Computed values

Calculations on Sr3Te2S (P-3m1) with r2SCAN+rVV10 yield a bulk modulus of 41 GPa. Calculations on Ta6NbW2 (C2/m) with r²SCAN yield a bulk modulus of 218 GPa. With r²SCAN, we obtain for Ga1 Se4 Te4 V4 (F4̄3m) a bulk modulus of 52 GPa. With r²SCAN, we obtain for La3 Mg3 Ni2 (C2/m) a bulk modulus of 46 GPa. With r²SCAN, we obtain for Au1 N2 P1 Ti4 (P6̄m2) a bulk modulus of 196 GPa. With r²SCAN, we obtain for ordered HfGe₀.₅Si₀.₅ (Amm2) a bulk modulus of 150 GPa. With r²SCAN, we obtain for Ga2 Ni4 Y1 Zn1 (R3̄m) a bulk modulus of 128 GPa. Calculations on B4 H16 K1 Yb1 (C2/c) with r²SCAN yield a bulk modulus of 6 GPa. With r²SCAN, we obtain for In1 Mg7 Sn2 (I4/mmm) a bulk modulus of 45 GPa. Calculations on Ca3LaAs3 (P213) with r2SCAN+rVV10 yield a bulk modulus of 53 GPa. With r²SCAN, we obtain for F1 Mo1 Nb15 O40 (C2) a bulk modulus of 169 GPa. With r²SCAN, we obtain for Ge3 La1 Os1 (I4mm) a bulk modulus of 108 GPa. With r²SCAN, we obtain for As1 C2 In1 Nb4 (P6̄m2) a bulk modulus of 183 GPa. Calculations on Ni1 Pt1 (Pmmn) with r²SCAN yield a bulk modulus of 231 GPa. With r²SCAN, we obtain for CaLa2Ag2Al7 (R-3m) a bulk modulus of 74 GPa. Calculations on YRhZn4 (F-43m) with r²SCAN yield a bulk modulus of 120 GPa.